Simulation summary

We ran PBEsol on Sc3Pd2Ga3Si (P-62m) (on the lattice of Sc3Pd2Al3Si) (remark: doubtful) and found that its average DOS within approximately ±0.2 eV of the Fermi level is 0.377 states/eV per atom.